Calculated properties

Q: What does ωB97M-V/SMD//B3LYP-D4 give for the second transition state in the aqueous cleavage of the Zr-N bond of Zr(OH)3-NHZr(OH)3 (a cluster model of the oxidised surface of a nitride of Zr) by HF2⁻ (3 further explicit waters, etchant at 1 mol/L, a path on which the metal first binds the new group; at this point: Zr-F forms)?
A: The Zr-N Wiberg bond order (bond to the leaving group) is 0.45, the intrinsic atomic orbital charge on the central Zr is 1.78 e and the Zr-F Wiberg bond order (forming bond) is 0.08.